r²SCAN with HSE06 band edges gives a lithium atom occupying a calcium lattice site (Li_Ca) in CaCuN (P42/mmc, no. 131) (in the growth that favours it most) a formation energy with Fermi level at valence band top (charge 0) of 2.52 eV and a formation energy with Fermi level at valence band top (charge -1) of 2.60 eV.
r²SCAN with HSE06 band edges gives F on O's site in Nd(IO3)3 (P21/c) (site 4e at 0.13 0.6 0.49, in equilibrium with the phases into which the crystal would decompose) (remark: further charges may be stable) a formation energy with Fermi level at valence band top (charge +1) of -0.97 eV, a formation energy with Fermi level at valence band top (charge 0) of 1.84 eV and a formation energy with Fermi level at valence band top (charge -1) of 4.48 eV.
r²SCAN with HSE06 band edges predicts that the hydrogen interstitial (H_i) in Ca3InP3 (Pnma, no. 62) (in the growth that favours it most) has a formation energy with Fermi level at valence band top (charge +1) of 0.22 eV, a formation energy with Fermi level at valence band top (charge 0) of 1.86 eV and a formation energy with Fermi level at valence band top (charge -1) of 2.46 eV.
r²SCAN+rVV10 with HSE06 band edges gives a bismuth monovacancy (V_Bi) in BiInS3 (Pnma, no. 62) (in the growth that favours it most) (remark: further charges may be stable) a formation energy with Fermi level at valence band top (charge +3) of -0.57 eV, a formation energy with Fermi level at valence band top (charge +2) of 0.17 eV, a formation energy with Fermi level at valence band top (charge +1) of 0.49 eV, a formation energy with Fermi level at valence band top (charge 0) of 2.21 eV, a formation energy with Fermi level at valence band top (charge -1) of 3.11 eV and a formation energy with Fermi level at valence band top (charge -2) of 4.69 eV.
r²SCAN+rVV10 with HSE06 band edges predicts that Li on Cd's site in MgCd3Te4 (Amm2) (site 4e at 0.5 0.25 0.25, in the growth that favours it most) has a formation energy with Fermi level at valence band top (charge +1) of 1.26 eV, a formation energy with Fermi level at valence band top (charge 0) of 1.11 eV and a formation energy with Fermi level at valence band top (charge -1) of 1.18 eV.
r²SCAN with HSE06 band edges predicts that a gold monovacancy (V_Au) in CuAuSe4 (P21/m, no. 11) (in the growth that favours it most) has a formation energy with Fermi level at valence band top (charge -1) of 1.82 eV and a formation energy with Fermi level at valence band top (charge -2) of 2.68 eV.
r²SCAN with HSE06 band edges predicts that an aluminum atom occupying a beryllium lattice site (Al_Be) in Cu2BeSnS4 (I-42m, no. 121) (in the growth that favours it most) (remark: further charges may be stable) has a formation energy with Fermi level at valence band top (charge +1) of -0.24 eV and a formation energy with Fermi level at valence band top (charge 0) of 0.89 eV.
r²SCAN with HSE06 band edges predicts that Se on P's site in NaP (P212121) (site 4a at 0.15 0.18 0.12, in the growth that favours it most) has a formation energy with Fermi level at valence band top (charge +1) of 1.36 eV, a formation energy with Fermi level at valence band top (charge 0) of 2.05 eV, a formation energy with Fermi level at valence band top (charge -1) of 3.15 eV, a formation energy with Fermi level at valence band top (charge -2) of 4.56 eV and a formation energy with Fermi level at valence band top (charge -3) of 6.06 eV.